Be₃ZnTe₄ in P4̄3m by OFR2 -> formation energy referenced to the F4̄3m phases of ZnTe and BeTe 14.48 meV per atom